First-principles data

Sr$_3$CaN$_2$H$_2$ (R-3m); DSH; calculated band gap 2.56 eV
UBi$_2$O$_6$ (P-3m1); HISS; calculated band gap 3.93 eV